In2Ga2AlAs5 (11-20) (No. 160), 4.2 Å thin film
functional: DFT-PBE
ionization potential (IP): 5.3 eV

ordered In0.5Ga0.5Sb (11-20) (No. 156), 9.1 Å thin film
functional: SCAN
ionization potential (IP): 4.9 eV